non-crystalline InGaZnO4, O atom (bonded to 1 In and 3 Zn; 2.59 Å from the defect) at an O vacancy (charge 0; the missing O was bonded to 2 In, 1 Ga and 1 Zn; nearest metals In at 2.1 Å, Zn at 2.2 Å, In at 2.3 Å, Ga at 2.4 Å and Zn at 3.3 Å); r2SCAN (remark: not checked against measurements; a learned potential made the glass; with the core hole its sign may differ); O 1s binding energy shift without final-state effects, relative to the O average in the defect-free film 0.41 eV; ΔE_B(O 1s, initial state) with respect to the same site in the defect-free cell 0.47 eV